bare Cu(111), ordered monolayer of the thiol C11H24OS (R-SH → RS* + ½ H2, R = 11-hydroxyundecyl) by r2SCAN+rVV10 on rev-vdW-DF2 geometries (remark: this kind of calculation missed its lab check; without the metal adatoms that real thiolates bind) → grafting density σ with minimum energy per molecule (σ = 3.64, 4.55 or 5.21) 3.64 molecules/nm²
bare monoclinic HfO2(-111), ordered monolayer of the carboxylic acid C13H26O2 (R-COOH → RCOO* + H*, R = dodecyl, H* on a surface anion) by BEEF-vdW on rev-vdW-DF2 geometries (remark: this kind of calculation missed its lab check) → packing density with the lower energy per molecule (2.29 vs. 4.58) 2.29 molecules/nm²